[r2SCAN+rVV10] CuPtF6 in #2, Cr-for-Pt substitution, 1 in 6: net spin moment of the cell = 8 μB, largest spin moment on one atom = 1.741 μB
[HSEsol] enargite-type Cu3SbS4, Na-for-Sb substitution, 1 in 4: density of states within about 0.4 eV of the Fermi level = 0.339 states/eV per atom